According to r2SCAN+rVV10, orthorhombic K$_{3}$NaPd$_{2}$As$_{4}$ [No. 59] has a density of 4.22 g/cm³, an energy above competing phases of -9 meV/atom and a cohesive energy of 3.10 eV/atom. According to r²SCAN, orthorhombic EuAl$_{2}$S$_{4}$ [No. 66] has a formation energy of -1.7 eV per atom. At the r2SCAN+rVV10 level, monoclinic NaHS [No. 11] shows a density of 1.87 g/cm³, an energy above competing phases of -96 meV/atom and a cohesive energy of 3.00 eV/atom. In experiments on NaHS (R-3m), the density is 1.79 g/cm³ (298 K). At the HSE06 level, KBC7 [R-3m] shows a computed band gap of 0.7 eV. According to r²SCAN, orthorhombic CaOs$_{2}$B$_{2}$ [No. 43] has a magnetic moment of 0.0 μB per atom. At the r²SCAN level, orthorhombic K$_{2}$Cu$_{3}$GaTe$_{4}$ [No. 21] shows a density of 5.24 g/cm³ and a cohesive energy of 3.07 eV/atom. At the r²SCAN level, trigonal ScV$_{2}$GeB$_{4}$ [No. 156] shows a bulk modulus of 195 GPa. According to PBE, high-pressure orthorhombic FeP$_{4}$ has a magnetic moment of 0.0 μB per atom. At the Slack's formula on r2SCAN's elastic constants level, monoclinic Sr$_{2}$ZnTeO$_{6}$ [No. 14] shows a lattice thermal conductivity at 300 K by Slack's formula of 2.8 W/(m K). At the r²SCAN level, LiNiS2 [I-42d] shows a formation energy of -0.7 eV per atom. At the HSE06+D3 level, tetragonal CaThN$_{2}$ [No. 141] shows a formation energy of -1.6 eV per atom. At the r²SCAN level, tetragonal HfNiPdZn [No. 129] shows a volume of 15 Å³ per atom.